Simulation summary

Formula & Symmetry & System & Functional & Remark & Formation energy [eV] \\
\hline
ordered Ge0.25Si0.75O2 & #65 & neutral vacancy on the Si sublattice (V(Si)) (site 2 of 2), pure-element reservoirs, 24-atom supercell & AM05 & doubtful: it includes the strain energy of another functional's geometry & 13.92 \\